DFT results

| crystal | space group | theory | result |
|---|---|---|---|
| KTlAg2I4 | I222 | r2SCAN+rVV10 | electron DOS effective mass 3.0 m0; effective density of states in the conduction band at 300 K 1.3e+20 cm⁻³; energy separation to the next conduction band 1.19 eV; hole eff. mass 0.65 m0; density of states effective mass of holes 0.81 m0; Nv at 300 K 1.8e+19 cm⁻³ |
| FeNiPt2 | I4/mmm | r2SCAN | ε′(633 nm) -3.5; absorptive part ε2 of the complex permittivity for 633 nm light 37 |
| C39H31NO4S | P1 | r2SCAN+rVV10 | heat of formation -0.1 eV/atom |
| Ba2Pd3Au | R-3m | r2SCAN | dNN(Pd–Au) 2.84 Å; dNN(Ba–Pd) 3.32 Å |
| NbFe2Pd9 | P4/mmm | r2SCAN | shear modulus μ 80.7 GPa; elastic modulus 212 GPa; Poisson's ratio 0.32; density 10.9 g cm⁻³; bulk modulus 192 GPa; universal anisotropy factor AU 0.69 |
| Sc5MgNi4 | P4/mmm | r2SCAN | CIE 1976 lightness 70; CIELAB a* (+ red, − green) 2; b* value 3; chroma (C*ab) 4 |
| K2Pd(SO4)2 | P-1 | r2SCAN | average volume per atom 17 Å^3/atom |
| Na3Y2RhO6 | C2/m | r2SCAN shifted to the HSE06 gap | refractive index along c* at a wavelength of 589 nm 1.90; a-axis refractive index at 589 nm 2.04; n (E ∥ b, λ = 589 nm) 2.04 |